DFT results

r2SCAN predicts that the (102) surface of Ca3YPt4 (I4/mmm) has a surface formation energy of 1.02 J m⁻². r2SCAN gives the zirconium vanadium nitride ZrVN (P4/nmm, No. 129) a magnetization M of 0.00 Bohr magnetons per atom. r²SCAN+rVV10 gives PrAsO3 (P2_1/c, No. 14) (remark: 4f levels left out) a calculated E_g of 4.04 eV. r2SCAN predicts that the hafnium oxide HfO2 (P4_2/nmc, No. 137) has a mass per unit volume of 10.50 g/cm^3, a ΔE vs. competing phases of 48 meV/atom and a cohesive energy per atom of 7.77 eV atom⁻¹. As measured, HfO2 (phase not stated) has a density of 10.2 g/cm³ and a cohesive energy of 7.815 eV per atom (heats of formation).